Calculated properties

CsIF (#139) by r2SCAN => direction-averaged hole mass m_h (harmonic mean) 1.524 m_e
chalcopyrite CdSnAs2 (#122) by MACE-MPA-0 (machine-learned potential) => V/N 29 A^3/atom
CaTi2WO8 (C2/m), (100) surface, 10.5 Å film by r2SCAN => VBM depth below vacuum 7.0 eV
Ca2Ag3Ga4Al (#115), neutral Ag vacancy defect (VAg) (5-fold site), 30-atom supercell by r2SCAN => avg. 1NN radial relaxation around the defect (+ outward, − inward) -0.181 Å, largest displacement of a host atom 0.214 Å